Simulation summary

NaPd$_{2}$ [Fd$\bar{3}$m, cubic] by HISS → DOS within ~0.2 eV of E$_{F}$ 0.400 states/eV per atom
Cs$_{2}$CoRhS$_{4}$ [Imm2, orthorhombic] by r²SCAN → volume per atom 29.0 Å3/atom
BaCu$_{2}$As$_{2}$ [P4/nmm, tetragonal], shear strain of +1.2% between the [001] and [100] directions by PET-OMAD-S (machine-learned potential) → lowest zone-center optical phonon frequency (negative if imaginary) 32.51 cm-1
δ-Pd$_{2}$Al$_{3}$ by optPBE-vdW → DOS within ~0.2 eV of E$_{F}$ 0.244 states/eV per atom